First-principles data

MoGeO4 (P-421m, #113) by PBEsol+SOC -> density of states within about 0.4 eV of the Fermi level 0.343 states/eV per atom, largest spin moment on one atom 1.398 μB, largest orbital moment on one atom, in size 0.054 μB